DFT results

r2SCAN run on Zr3Co2CuAl3 (P-62m), (11-20) surface, ending in Al over 2 Zr and, on the other side, ending in 2 Al over Co2Cu finished: mean surface energy γ = 2.19 J m⁻², isotropic part of the mean tensile surface stress = 1.9 N/m
r2SCAN run on chalcopyrite CuGaSe2 (110) surface, top layer CuGaSe2, then CuGaSe2 finished: surface energy = 0.4 J m⁻²
r2SCAN with HSE06 band edges run on monoclinic BiCdS2Br (C2/m), vacant S site, 4i position, fractional coordinates 0.36, 0, 0.95 (remark: further charges may be stable) finished: (0/2+) thermodynamic transition level above the valence band edge = 1.64 eV, (0/2+) thermodynamic transition level below the conduction band edge = 0.95 eV
r2SCAN run on GdGaO3 (Pnma), (100) surface, ending in 2 O over Gd finished: height of occupied surface states above the valence-band maximum (VBM) = 0.55 eV, depth of empty surface states below the conduction band minimum = 0.83 eV, isotropic surface stress f (tensile positive) = 1.2 N/m